anatase-type SnO2 (I41/amd), on the lattice of ZrO2; mBJ; calculated band gap E$_g$ 2.84 eV [measured: unstrained SnO2 (phase not stated): band gap = 3.6 eV (bulk, approximate)]
BiSb3S6, sheet; PBE0@PBE; calculated band gap E$_g$ 2.97 eV
CoCu$_2$Sn (No. 187); r²SCAN (remark: not the ground state); calculated band gap E$_g$ 0.00 eV
TaTi$_2$C$_3$ (No. 187); r²SCAN; calculated band gap E$_g$ 0.00 eV